Computed values

HISS run on O vacancy with 2 added F atoms near the amorphous La2O3/amorphous SiO2 interface, a-La2O3 side of interface 1, d = 1.8 Å (remark: one site in one model; a metastable level in HSE06; includes a wider rearrangement of the stack; involves a charge at which the stack's own anions bond to each other; the same calculation in HSE06 missed its lab check) finished: defect level (+2/+1) above EV of a-La2O3 = 2.47 eV